rhombohedral K6PuO6 (No. 148) by r²SCAN+U -> O quadrupolar coupling constant CQ (absolute value) 2.70 MHz, highest ν_NQR(O) 0.765 MHz
triclinic C6H22N4O16P4Zn4 (No. 2) by HSE -> theoretical E_gap 6.3 eV
rhombohedral LaHf2Zn9 (No. 166) by r²SCAN -> orbital-resolved DOS at EF for La 5d (eV⁻¹ per La atom) 0.89, orbital-resolved DOS at EF for La 4f (eV⁻¹ per La atom) 0.099, orbital-resolved DOS at EF for Hf 5d (eV⁻¹ per Hf atom) 1.37, orbital-resolved DOS at EF for Zn 3d (eV⁻¹ per Zn atom) 0.013
monoclinic Ni6AuZn5 (No. 10) by r²SCAN -> abs. cross section per particle volume (small sphere in water, 400–700 nm) 22 μm²/μm³, abs. cross section per particle volume (small sphere in water, 700–1350 nm) 4.9 μm²/μm³
tetragonal CeMn(AsO4)2 (No. 119) by HSE -> theoretical E_gap 2.7 eV
Lu2Mn12P7 (P-6) by r²SCAN -> Lu 5d PDOS per atom integrated over occupied states 2.5, Lu 4f PDOS per atom integrated over occupied states 14, occupied Lu 4f band centre relative to EF -4.94 eV, Mn 3d PDOS per atom integrated over occupied states 5.8, occupied Mn 3d band centre relative to EF -2.72 eV, P 3p PDOS per atom integrated over occupied states 4.0
suolunite (Ca2Si2O5(OH)2·H2O) by r²SCAN shifted to the HSE06 gap -> absorption threshold for vertical transitions at α = 1 μm⁻¹ 7.46 eV, theoretical absorption onset relative to the band gap 0.39 eV, absorption threshold for vertical transitions at α = 10 μm⁻¹ 8.47 eV, α_dir(589 nm) 0.00 per μm, theoretical maximum power conversion efficiency of a 0.5 μm thick solar cell from direct absorption 0.0 %
orthorhombic Y2Ti3O9 (No. 62) by r²SCAN + SOC -> spin-orbit-induced spin splitting in the valence band 0.00 meV, k-linear spin-splitting coefficient of the valence band 0.00 eV Å, spin splitting ΔCB 0.00 meV, SOC-induced spin-splitting parameter α (conduction band) 0.00 eV Å
tetragonal Ca2BN2 (No. 139) by r²SCAN -> stiffness matrix element C11 90.4 GPa, stiffness matrix element C12 88.5 GPa, stiffness matrix element C13 34.4 GPa, stiffness matrix element C33 85.9 GPa, stiffness matrix element C44 12.6 GPa, stiffness matrix element C66 55.7 GPa
rhombohedral AuRhF6 (No. 148) by r²SCAN -> stiffness matrix element C11 66.7 GPa, stiffness matrix element C12 23.3 GPa, stiffness matrix element C13 40.0 GPa, stiffness matrix element C33 76.9 GPa, stiffness matrix element C44 35.2 GPa, stiffness matrix element C14 -15.4 GPa
orthorhombic LaSiP (No. 63) by r²SCAN -> stiffness matrix element C44 43.5 GPa, stiffness matrix element C55 55.3 GPa, stiffness matrix element C66 32.3 GPa
Zn2SnS4 (P-42m) by HSE -> theoretical E_gap 2.3 eV
monoclinic GaAsO3 (No. 8) by r²SCAN -> shortest As–O distance 1.81 angstrom, shortest Ga–O distance 1.88 angstrom
IrBrCl3 (Cc) by r²SCAN+rVV10 -> volume per atom 24 A^3/atom
hexagonal Sr5(AsO4)3(O2) (No. 176) by r²SCAN -> As 4s PDOS per atom integrated over occupied states 0.5, occupied As 4s band centre relative to EF -9.05 eV, As 4p PDOS per atom integrated over occupied states 1.2, occupied As 4p band centre relative to EF -5.62 eV, O 2p PDOS per atom integrated over occupied states 5.0, occupied O 2p band centre relative to EF -3.48 eV
orthorhombic TeF4 (No. 19) by r²SCAN+rVV10 -> Te-site Vzz -45.4 ×10²¹ V/m², η of the EFG at Te 0.12
olivine-type LiInSiO4 by r²SCAN -> compression modulus 112 GPa
monoclinic V3CrAl (No. 12) by r²SCAN -> mean Bader charge on vanadium atoms 0.18 e, mean Bader charge on chromium atoms -0.42 e, mean Bader charge on aluminum atoms -0.11 e
La3CuAg2In3 (P-62m) by r²SCAN -> Ag 4d PDOS per atom integrated over occupied states 9.7, occupied Ag 4d band centre relative to EF -5.43 eV, In 5s PDOS per atom integrated over occupied states 1.2, occupied In 5s band centre relative to EF -5.56 eV, In 5p PDOS per atom integrated over occupied states 2.3, occupied In 5p band centre relative to EF -2.13 eV
monoclinic CaYSc2Se4 (No. 10) by r²SCAN -> reflectance at 450 nm 7 %, reflectance at 550 nm 20 %, reflectance at 633 nm 45 %, reflectance at 650 nm 49 %
monoclinic Y4PtTe2S (No. 10) by r²SCAN+rVV10 (remark: metallic, and in good metals electrons carry most of the heat) -> bulk modulus divided by modulus of rigidity 1.86, longitudinal speed of sound 4.24 km s⁻¹, shear wave velocity 2.37 km s⁻¹, average sound velocity 2.64 km s⁻¹, Debye temp. 265 K, minimum lattice contribution to the thermal conductivity 0.57 W/m·K
orthorhombic MgMnZrS4 (No. 74) by r²SCAN -> Mn 3d PDOS per atom integrated over occupied states 5.3, band center ε_3d − E_VBM of occupied Mn states -2.88 eV, Zr 4d PDOS per atom integrated over occupied states 2.5, S 3p PDOS per atom integrated over occupied states 5.0, band center ε_3p − E_VBM of occupied S states -3.28 eV
tetragonal Rh2WGa (No. 123) by r²SCAN -> reflectance at 450 nm 56 %, reflectance at 550 nm 58 %, reflectance at 633 nm 59 %, reflectance at 650 nm 59 %
tetragonal AuGa2Te4 (No. 111) by r²SCAN+rVV10 -> mean Bader atomic volume of gold 28.4 Å3, mean Bader atomic volume of gallium 17.9 Å3, mean Bader atomic volume of tellurium 37.0 Å3
monoclinic KScGeTe3 (No. 11) by r²SCAN+rVV10 -> energy above the convex hull 12 meV per atom, E_coh 3.79 eV atom⁻¹, theoretical density 4.60 g/cm³, heat of formation with spin-orbit effects included -0.993 eV atom⁻¹
BiScS2 (P2/c) by r²SCAN+rVV10 -> shear modulus G 19.3 GPa, elastic modulus 52.9 GPa, negative ratio of transverse to axial strain 0.37, theoretical density 5.41 g/cm³, bulk modulus of elasticity 64.8 GPa, universal anisotropy 8.6
cubic SmRh (No. 221) by r²SCAN (remark: metallic, and in good metals electrons carry most of the heat) -> electronic heat conductivity λe at room temperature by the Wiedemann–Franz–Lorenz law 50 W/m·K, bulk modulus divided by modulus of rigidity 4.65, longitudinal speed of sound 3.76 km s⁻¹, shear wave velocity 1.54 km s⁻¹, average sound velocity 1.74 km s⁻¹, Debye temp. 188 K, minimum lattice contribution to the thermal conductivity 0.50 W/m·K
monoclinic Co3Ir5 (No. 15) by r²SCAN -> stiffness matrix element C44 146 GPa, stiffness matrix element C55 157 GPa, stiffness matrix element C66 119 GPa, stiffness matrix element C15 -25.9 GPa, stiffness matrix element C25 -3.5 GPa, stiffness matrix element C35 4.6 GPa
MnV3Se6 (R3) by r²SCAN -> stiffness matrix element C11 128 GPa, stiffness matrix element C12 55.2 GPa, stiffness matrix element C13 57.6 GPa, stiffness matrix element C33 117 GPa, stiffness matrix element C44 49.5 GPa, stiffness matrix element C14 -6.9 GPa
monoclinic Ca2Rh2Ga3Sn (No. 8) by r²SCAN -> mean Bader charge on calcium atoms 1.38 e, mean Bader charge on rhodium atoms -1.23 e, mean Bader charge on gallium atoms -0.05 e, mean Bader charge on tin atoms -0.13 e
LaCuGa11 (C2/m) by r²SCAN -> Cu quadrupolar coupling constant CQ (absolute value) 3.55 MHz, highest ν_NQR(Cu) 1.78 MHz
tetragonal Nb4NiB (No. 124) by r²SCAN -> lightness (L*) 81, CIELAB a* (+ red, − green) 0.00, color parameter b* 4, C* value in CIELAB color space 4